{"compound": "TaRuFeAl", "space_group": "F-43m", "method": "MACE-MPA-0 (machine-learned potential)", "ΔE_f [eV per atom]": -0.5}
{"compound": "NbSn2Te3SSe2", "space_group": "Cm", "method": "optB88-vdW", "ΔE_f [eV per atom]": -0.4}